DFT results

The (F_i–H_i) defect complex in α-quartz silica [P3_221, No. 154] (charge -1, spin 1/2, about C1 symmetry, nucleus: F with 1 Si at 1.70 Å, part of the defect, 2.55 Å from the atom with the most spin) was studied in PBEsol on HSE06 geometries (remark: this charge is never the stable one; in a test radical the isotropic part was over 25% off the all-electron value), where its Fermi contact hyperfine constant for ¹⁹F equals 7.33 MHz and its anisotropic hf coupling A_aniso of ¹⁹F (A∥ = A_iso + 2A_aniso) equals 23.9 MHz.

The (F_C–N_i) defect complex in 4H-silicon carbide [P6_3mc, No. 186] (4H polytype, charge +1, spin 1/2, on the hexagonal site of C, about Cs symmetry, nucleus: F with 1 Si at 1.62 Å, part of the defect, 1.96 Å from the atom with the most spin) was studied in PBEsol on HSE06 geometries (remark: a lower, rearranged state exists; in a test radical the isotropic part was over 25% off the all-electron value), where its Fermi contact hyperfine constant for ¹⁹F equals 409 MHz and its anisotropic hf coupling A_aniso of ¹⁹F (A∥ = A_iso + 2A_aniso) equals 160 MHz.